Simulation summary

CaIn<sub>2</sub>Pt (No. 63), r²SCAN geometry, a < c < b setting by LAK + Boltzmann transport with a constant mean free path (remark: the same calculation in r2SCAN missed its lab check) -> apparent carrier density from the size of the mean Hall coefficient at 295 K 22.3 ×10²² cm⁻³, Hall mobility at 295 K per nm of mean free path 0.181 cm²/(V s)
Ba<sub>3</sub>Ge<sub>2</sub>N<sub>2</sub> (No. 11), after r2SCAN structural relaxation, unit cell with b < a < c by r2SCAN with spin–orbit coupling + Boltzmann transport with a constant mean free path (remark: the same calculation in r2SCAN missed its lab check; without dispersion, so weakly bound layers or chains may lie too far apart; so anisotropic that a polycrystal's value can lie far from the mean; numerically unsure, as it hardly conducts in one direction) -> apparent carrier density from the size of the mean Hall coefficient at 295 K 0.976 ×10²² cm⁻³
hcp Pb (P63/mmc), r2SCAN structure by PBEsol + Boltzmann transport with a constant mean free path (remark: the same calculation in r2SCAN missed its lab check) -> apparent carrier density from the size of the mean Hall coefficient at 295 K 17.8 ×10²² cm⁻³, Hall mobility at 295 K per nm of mean free path 0.409 cm²/(V s)
L10 PtZn, crystal structure from r2SCAN by PBEsol + Boltzmann transport with a constant mean free path (remark: the same calculation in r2SCAN missed its lab check) -> apparent carrier density from the size of the mean Hall coefficient at 295 K 5.32 ×10²² cm⁻³, Hall mobility at 295 K per nm of mean free path 1.10 cm²/(V s)
ScNiSn (Pnma), r2SCAN structure, axes b < a < c by r2SCAN + Boltzmann transport with a constant mean free path (remark: this method missed its lab check; so anisotropic that a polycrystal's value can lie far from the mean) -> apparent carrier density from the size of the mean Hall coefficient at 295 K 1.79 ×10²² cm⁻³, Hall mobility at 295 K per nm of mean free path 1.96 cm²/(V s)
MgNi2Sn (Fm-3m), r2SCAN structure by r2SCAN + Boltzmann transport with a constant mean free path (remark: this method missed its lab check) -> apparent carrier density from the size of the mean Hall coefficient at 295 K 9.89 ×10²² cm⁻³, Hall mobility at 295 K per nm of mean free path 0.769 cm²/(V s)
Mo5SiB2 (I4/mcm), r2SCAN structure by LAK + Boltzmann transport with a constant mean free path (remark: the same calculation in r2SCAN missed its lab check) -> apparent carrier density from the size of the mean Hall coefficient at 295 K 18.3 ×10²² cm⁻³, Hall mobility at 295 K per nm of mean free path 0.334 cm²/(V s)
CaPPt (No. 26), r²SCAN geometry, a < c < b setting by r2SCAN + Boltzmann transport with a constant mean free path (remark: this method missed its lab check; its Fermi surface is small, so slight doping could change this greatly; it has a gap, or nearly one, in some functional, so may be no metal; the bands' parts of the mean Hall coefficient nearly cancel, so unequal scattering could change even its sign; so anisotropic that a polycrystal's value can lie far from the mean) -> apparent carrier density from the size of the mean Hall coefficient at 295 K 0.0560 ×10²² cm⁻³, Hall mobility at 295 K per nm of mean free path 2.81 cm²/(V s)